Computed values

C1 Hf2 N1 Zr2 (Cmmm), (100) slab, d_slab = 3.8 Å
functional: GAM
electron work function: 3.6 eV

Ge3 Sc1 (Cmcm), (001) slab, d_slab = 5.7 Å
functional: r²SCAN
electron work function: 4.3 eV

MoIr3 (P63/mmc), (10-10) surface, 14.2 Å film
functional: PBEsol
electron work function: 5.0 eV

C1 Ge2 Mo2 Y2, (100)-cut slab, thickness ≈ 9 Å, indices referred to the ordered cell
functional: r²SCAN
electron work function: 3.4 eV

Ba1 Ca2 Mg1, (110)-cut slab, ~12 Å thick, indexed on the ordered crystal's axes, outermost Ca replaced by Li
functional: HSE06
electron work function: 2.6 eV

Cr1 Ge1 Ta1, (10-10)-cut slab, ~12 Å thick, indexed on the ordered crystal's axes, outermost Ta replaced by W
functional: PBEsol
electron work function: 4.7 eV

YScAu2Ga2, (11-20) film, about 9 Å thick, with Hg for the outermost Au
functional: PBEsol
electron work function: 4.5 eV

Al1 Cu4 Ti2 W1 (P2_1/m), (010) slab, d_slab = 8.4 Å
functional: r2SCAN+D3(BJ)
electron work function: 3.9 eV

Ag1 Mn2 Pd6 (C2/m), (001) slab, d_slab = 7.8 Å
functional: HSE03
remark: not the ground state
electron work function: 4.7 eV

Pt3 V1 (P6_3/mmc), (0001) slab, d_slab = 6.7 Å
functional: PBEsol
electron work function: 5.4 eV

Ag1 F5 K1, (100)-cut slab, ~13 Å thick, indexed on the ordered crystal's axes, outermost F replaced by Br
functional: LDA
electron work function: 7.4 eV

TiAl3, (111) film, about 9 Å thick
functional: r2SCAN-L
electron work function: 4.3 eV

La1 Sb1, (110)-cut slab, about 15 Å thick, with gadolinium in place of the outermost lanthanum
functional: HSE03
electron work function: 3.8 eV

MoRhCo2 (P3m1), (11-20) surface, 5.3 Å film
functional: SOGGA
electron work function: 4.4 eV

MnSi2, (001) film, about 15 Å thick, with Au for the outermost Si
functional: LDA
electron work function: 5.2 eV

Mo2 V2 W1 (R-3m), (0001) slab, d_slab = 4.4 Å
functional: r2SCAN+SOC
electron work function: 3.6 eV